Calculated properties

formula; symmetry; functional; energy of mixing ΔE_mix (reference states: Sn2SeS3 and Hf2SeS3, both in space group P-3m1) [meV per atom]
HfSnSeS3; C2/m; r²SCAN+rVV10; 48.82
HfSn3Se2S6; C2/m, no. 12; r²SCAN+rVV10; 50.60